Simulation summary

compound	space group	functional	result
Ba2MnO4F2·H2O	#113	r2SCAN+U	ΔHf -2.31 eV/atom
KEuSi2O6	P4/mmm	DFT (r2SCAN)	calculated minimum direct band gap 0.29 eV